Simulation summary

Q: What does r²SCAN give for AlIn₃N₄ (P-43m, no. 215)?
A: The birefringence (extraordinary less ordinary index) is 0.000.

Q: What does PBEsol give for Mg₅Zn₂O₇ (I4/mmm, no. 139)?
A: The birefringence (extraordinary less ordinary index) is -0.027.

Q: What does r²SCAN give for TlSbTeO₆ (P312, no. 149) (remark: doubtful: two programs disagree under PBEsol)?
A: The birefringence (extraordinary less ordinary index) is -0.081.

Task: estimate the r²SCAN result for LaBiAl₂O₆ (R3, no. 146) ((0001) in-plane biaxial strain of +3%, no out-of-plane cell relaxation) (remark: doubtful).
Answer: birefringence (extraordinary less ordinary index) -0.055

Q: What does PBEsol give for Sr3VBiO8 (R3m) (remark: doubtful: two programs disagree under PBEsol)?
A: The birefringence (extraordinary less ordinary index) is -0.057.

Task: estimate the r²SCAN result for RbMgAgTe₂ (I-4m2, no. 119) (uniaxial strain ∥ [001]: -0.5%) (remark: doubtful: two programs disagree under PBEsol).
Answer: birefringence (extraordinary less ordinary index) -0.147

Task: estimate the PBEsol result for TaNO (I4₁md, no. 109) (remark: doubtful: two programs disagree under PBEsol).
Answer: birefringence (extraordinary less ordinary index) -0.114